{"compound": "Ag1 I1 S4 W2", "space_group": "P2/c", "system": "interstitial hydrogen atom", "method": "r2SCAN+rVV10, against HSE06's band edges", "donor depth below E_c [eV]": 1.18, "acceptor charge transition level referenced to the VBM [eV]": 0.60, "deepest defect level measured from the nearest band edge [eV]": 0.60, "formation energy of H_i⁺ at the VBM [eV]": 1.33}